crystal	space group	system	method	remark	result
magnesium metagermanate ilmenite	-	uniaxial strain ∥ [1-100]: -1.5%	AM05	-	electron effective mass m* 0.33 m_e
L10 PtCo	-	-2.25% isotropic strain within the (001) plane	HSE03	-	average in-plane stress (tensile positive) -3.299 GPa
ZnCuAs	P6_3mc, #186	-4.5% (11-20) biaxial strain, out-of-plane dimension fixed	vdW-DF-cx	-	calculated band gap Eg 0.00 eV
NaH	Fm-3m	-	WC	-	Hill shear modulus 20.56 GPa; Young's modulus E in the Hill approximation 47.96 GPa; elastic tensor component C11 46.75 GPa; elastic tensor component C12 12.55 GPa; elastic tensor component C44 23.26 GPa
CoErC	P4_2/mmc, #131	uniaxial strain ∥ [100]: +1.6%	GGA-PBEsol	-	magnetic moment per atom 1.07 μB/atom
SnPb4STe4	I4/mmm, #139	uniaxial strain ∥ [001]: -2.4%	HSE	-	calculated minimum direct band gap 0.602 eV
cubic strontium titanate	-	-	GGA-PBEsol	doubtful	minimum optical phonon frequency ω_min at the Γ point (imaginary modes negative) -74.46 cm⁻¹
RuFeCa3O8	R3m, #160	-	AM05+U	-	D(E) averaged from about 0.4 eV below to about 0.4 eV above EF 0.357 states/eV per atom; spin polarization P close to the Fermi level 32.47 %; highest spin magnetic moment among all atomic sites 3.808 Bohr magnetons
Be2SnPbAs4	I-4	-	HSE	-	calculated minimum direct band gap 0.810 eV
Sr2Ca2Sb2Se	I4/mmm	-	TASK	-	electron effective mass m* 0.34 m_e
Br3F	Cmc2_1, #36	under 2 GPa pressure	HSE06+D3	-	calculated band gap Eg 2.67 eV
SnGaLaCa	Amm2, #38	-	r²SCAN	-	V/N 29.4 Å3/atom
In2NiLu	Cmcm, #63	-	PET-OMat-S (machine-learned potential)	-	minimum optical phonon frequency ω_min at the Γ point (imaginary modes negative) 65.69 cm⁻¹
ordered Co2VSi1.5Ge0.5	Amm2, #38	-	r2SCAN+rVV10	-	magnetic moment per atom 0.51 μB/atom
AlPt12Si3	P4/mmm, #123	-	GGA-PBEsol	without LO-TO splitting	highest Γ-point phonon frequency 269 cm⁻¹
Sn2IrCa	Cmcm, #63	-	DFT-LDA	doubtful: it includes the strain energy of another functional's geometry	enthalpy of formation -0.63 eV per atom